First-principles data

crystal; space group; case; theory; remark; result
Tl2LiSbCl6; No. 12; -; HSE06+SOC; -; "calculated largest spacing between adjacent energy levels near the Fermi level 3.563 eV; calculated gap between the highest occupied and lowest unoccupied levels 3.563 eV"
GaBa6Sb2; No. 157; neutral native Ga interstitial (Ga_i), supercell of 27 atoms; r2SCAN meta-GGA; -; electronic density of states near the Fermi level (within about 0.4 eV) 0.648 states/eV per atom
SrMgNiGa; R3m; (11-20) surface, 8.5 Å film; HSE12s; doubtful: it includes the strain energy of another functional's geometry; E_surf 0.8 J/m^2
Pt3Hf5; No. 193; neutral Hf antisite on the Pt site (Hf_Pt), supercell of 32 atoms, under platinum-rich conditions; r2SCAN+rVV10; doubtful: it includes the strain energy of another functional's geometry; formation enthalpy 5.2 eV
(11-20)-oriented Y3N2 surface; No. 166; 5.2 Å thick film; GAM; -; electronic density of states near the Fermi level (within about 0.2 eV) 0.879 states/eV per atom
Ag3RbSe2; No. 164; neutral native Ag interstitial (Ag_i), 36-atom host supercell, chemical potentials taken from the elemental phases; r2SCAN+rVV10; doubtful: it includes the strain energy of another functional's geometry; formation enthalpy 1.5 eV
ordered Cs1.5Rb0.5Te; No. 115; neutral Cs monovacancy (V_Cs) (site 1 of 3), supercell of 24 atoms; r2SCAN meta-GGA; -; "net spin magnetisation per cell 0.997 μB; maximum local spin moment 0.138 μB"
delafossite CoPtO2; -; Nb-on-Pt substitution (Nb_Pt), 1 out of 7; HSE06 hybrid DFT; doubtful: the average over energy may be far from the value at the Fermi level itself, and can even change the other way; electronic density of states near the Fermi level (within about 0.4 eV) 0.141 states/eV per atom
ZnTi4Ge7; No. 119; neutral Zn monovacancy (V_Zn), supercell of 48 atoms; r2SCAN meta-GGA; -; electronic density of states near the Fermi level (within about 0.4 eV) 0.427 states/eV per atom
Al8Mo2Nb; -; film, in (100) orientation,, ~14 Å thick, indexed on the ordered crystal's axes, outermost Al replaced by Ti; HSE06 hybrid DFT; -; electronic density of states near the Fermi level (within about 0.2 eV) 0.256 states/eV per atom
Nb6FeSn2; P31m; Ge substituting for Sn, 1 in 6; r2SCAN meta-GGA; -; "lattice constant a 7.388 angstrom; c lattice constant 3.412 angstrom; average distance from the dopant site to its 9 nearest neighbors 2.752 angstrom; relative change in volume per atom -1.501 %"
SnAuHf4N2; No. 187; -; SevenNet-l3i5 (machine-learned potential); -; formation energy -1.1 eV atom⁻¹
Ti3Pt2PdZn2Al; Amm2; (010) surface, 6.4 Å film; HISS; -; work function Φ 4.5 eV
(001)-oriented TiZr2N2 surface; No. 12; 11.3 Å thick film; r2SCAN meta-GGA; -; E_surf 2.3 J/m^2
RhNbO4; P2/c; (001) surface, 5.1 Å film; vdW-DF-cx; doubtful: it includes the strain energy of another functional's geometry; E_surf 1.6 J/m^2
C14 Laves phase Tc2Sc; -; neutral Tc monovacancy (V_Tc) (6-fold site), supercell of 36 atoms, under scandium-rich conditions; DFT (PBEsol); -; formation enthalpy 2.3 eV